formula	symmetry	functional	computed band gap [eV]	lab value
FePd3	No. 12	PW91	0.00	FePd3 (Pm-3m): band gap = 0 eV (a metal, no gap)